| formula | system | theory | remark | transition-state interatomic distance of the H–Cl bond made in the reaction [angstrom] | transition-state interatomic distance of the Ge–O bond made in the reaction [angstrom] | TS bond length of the O–H bond that is cleaved [angstrom] | TS bond length of the Ge–Cl bond that is cleaved [angstrom] | minimum possible magnitude of the imaginary frequency at the saddle point [1/cm] |
|---|---|---|---|---|---|---|---|---|
| amorphous SiO2 with an areal OH density of 4.1 groups/nm² | reaction O-H* + O-GeCl3* → (O)2GeCl2* + HCl (later ligand exchange; following O-H* + GeCl4 → O-GeCl3* + HCl; the grafted Ge is bonded to one O of the surface), 1.45 nm² surface cell | r2SCAN+rVV10 | one patch of a glass that a learned potential made | 1.58 | 1.85 | 1.18 | 2.65 | 464 |